DFT results

formula  space group  case  theory  remark  energy of formation [eV]
GeSb2Se2Te2  R3m  neutral Te vacancy (3-fold site), 28-atom cell, from the pure elements  DFT-LDA  -  1.5
trigonal Ge6S3Se2Te  #156  neutral V_Se (site 1 of 2), 36-atom cell, chemical potentials of the pure elements  DFT (PBEsol)  -  2.5
trigonal ordered MoSSe0.25Te0.75  #156  neutral V_S (site 2 of 4), 36-atom cell, chemical potentials of the pure elements  MACE-MPA-0 (machine-learned potential)  doubtful: it includes the strain energy of another functional's geometry  2.7
hexagonal ordered Hf0.2Zr0.8  #187  neutral Zr_Hf, 40-atom host supercell, Hf-rich regime  WC  doubtful: it includes the strain energy of another functional's geometry  0.0